compound & case & method & remark & result \\
\hline
CH3CH2CH2 adsorbed on Si-terminated Mo5Si3(110) & - & rev-vdW-DF2 & - & nearest-neighbour C_ads–Mo_surf distance 2.24 angstrom; nearest-neighbour H_ads–Mo_surf distance 1.98 angstrom; d_C–H of the adsorbed species 1.16 angstrom; d(C–C) in the adsorbate 1.53 angstrom \\
CH3CHOH adsorbate on Mo(110) precovered with acetylacetonate (acac) at an areal density of 2.3 nm⁻² & 1.75 nm² cell, acac: acetylacetonate & rev-vdW-DF2 & the layer has a lower arrangement that the search missed & nearest-neighbour C_ads–Mo_surf distance 2.27 angstrom; nearest-neighbour H_ads–Mo_surf distance 2.07 angstrom; nearest-neighbour O_ads–Mo_surf distance 2.27 angstrom; longest C-H bond length in the adsorbate 1.15 angstrom; d(C–C) in the adsorbate 1.53 angstrom; d_C–O of the adsorbed species 1.52 angstrom \\